Within DFT (PBEsol), Ti4Ga3 (Cmmm) is found to have a density of states N(E) averaged over approximately E_F ± 0.4 eV of 0.534 states/eV per atom.

A Pb-for-Sn substitution (next to 2 Ge and 2 Si) in SnGe4Si (P1) (1 out of 4) was studied in optPBE-vdW, where its density of states N(E) averaged over approximately E_F ± 0.4 eV equals 0.061 states/eV per atom.

Within r²SCAN+SOC, a neutral missing Sn atom in Rh2PtSn (P4/mmm) (simulation box of 32 atoms) is found to have a density of states N(E) averaged over approximately E_F ± 0.4 eV of 0.875 states/eV per atom.

Within DFT (PBEsol), a neutral missing Te atom (site 2 of 2) in La8Ge3AsTe4 (R-3m) (simulation box of 32 atoms) is found to have a density of states N(E) averaged over approximately E_F ± 0.4 eV of 0.413 states/eV per atom.